{"formula": "T′-lanthanum cuprate", "sg": "I4/mmm", "case": "vanadium incorporated on the Cu sublattice, sublattice concentration 1/5", "xc": "r²SCAN", "density of states within about 0.4 eV of the Fermi level [states/eV per atom]": 0.102, "spin polarisation near the Fermi level [%]": 8.48, "net spin moment of the cell [μB]": 0.992, "largest spin moment on one atom [μB]": 0.679}